formula; system; theory; remark; result
amorphous In-Ga-Zn oxide (In:Ga:Zn = 2:1:2); "Ga atom (bonded to 5 O; 2.40 Å from the defect) at an O vacancy holding two H (charge +2; as one H on metal and a hydroxyl; the missing O was bonded to 2 In, 1 Ga and 1 Zn; nearest metals Zn at 1.9 Å, In at 2.2 Å, Ga at 2.4 Å, In at 2.6 Å and Zn at 3.2 Å)"; HSE06 on r²SCAN geometries; "such values missed their lab check; a learned potential made the glass; the sign means little, as η is near 1"; C_Q (e²qQ/h) of ⁷¹Ga 23.1 MHz
amorphous phase of In-Ga-Zn-O with 3:1:1 cation stoichiometry; "Ga atom (bonded to 5 O; 3.41 Å from the defect) at interstitial H (charge -1; as H on metal; nearest metals Zn at 1.7 Å, In at 1.9 Å, In at 3.0 Å, In at 3.3 Å and Ga at 3.4 Å)"; r²SCAN; "such values missed their lab check; a learned potential made the glass; usually not the lowest form at this charge; the sign means little, as η is near 1"; "C_Q (e²qQ/h) of ⁷¹Ga -13.8 MHz; quadrupolar asymmetry 0.91"
a-InGaZnO₄ model prepared by cooling at 3 K/ps; Ga atom (bonded to 5 O at 1.87 to 2.07 Å), pristine, quenched model 4; r²SCAN with semicore states; "such values missed their lab check; a learned potential made the glass"; C_Q (e²qQ/h) of ⁷¹Ga 9.3 MHz
amorphous phase of In-Ga-Zn-O with 3:1:2 cation stoichiometry; "Ga atom (bonded to 4 O; 3.74 Å from the defect) at an O vacancy (charge +2; the missing O was bonded to 1 In and 3 Zn; nearest metals Zn at 2.2 Å, In at 2.3 Å, Zn at 2.5 Å, Zn at 2.5 Å and Zn at 3.4 Å)"; LAK on r²SCAN geometries; "such values missed their lab check; a learned potential made the glass"; C_Q (e²qQ/h) of ⁷¹Ga 16.5 MHz
amorphous In-Ga oxide (In:Ga = 3:1); Ga atom (bonded to 4 O at 1.83 to 1.88 Å) (the higher in coupling of 2 such), defect-free, quenched sample 2; LAK on r²SCAN geometries; "such values missed their lab check; a learned potential made the glass"; C_Q (e²qQ/h) of ⁷¹Ga 17.9 MHz
amorphous phase of In-Ga-Zn-O with 1:1:2 cation stoichiometry; "Ga atom (bonded to 4 O; 2.43 Å from the defect) at an O vacancy holding two H (charge +2; as one H on metal and a hydroxyl; the missing O was bonded to 1 In, 1 Ga and 2 Zn; nearest metals In at 2.0 Å, Zn at 2.2 Å, Zn at 2.4 Å, Ga at 2.6 Å and Zn at 3.5 Å)"; LAK on r²SCAN geometries; "such values missed their lab check; a learned potential made the glass; includes a lasting rearrangement of the glass"; C_Q (e²qQ/h) of ⁷¹Ga -19.4 MHz
amorphous Ga-Zn-O with Ga:Zn = 1:2; "Ga atom (bonded to 4 O; 3.77 Å from the defect) at an O vacancy (charge +2; the missing O was bonded to 1 Ga and 3 Zn; nearest metals Ga at 2.1 Å, Zn at 2.2 Å, Zn at 2.4 Å, Zn at 3.1 Å and Zn at 3.1 Å)"; LAK on r²SCAN geometries; "such values missed their lab check; a learned potential made the glass"; C_Q (e²qQ/h) of ⁷¹Ga 20.9 MHz
amorphous phase of In-Ga-Zn-O with 1:3:6 cation stoichiometry; Ga atom (bonded to 5 O at 1.82 to 2.06 Å), pristine, quenched model 4; HSE06 on r²SCAN geometries; "such values missed their lab check; a learned potential made the glass"; C_Q (e²qQ/h) of ⁷¹Ga -11.5 MHz